Simulation summary

## alpha-molybdenum monoboride (001) surface
r²SCAN results
surface energy γ: 2.9 J/m2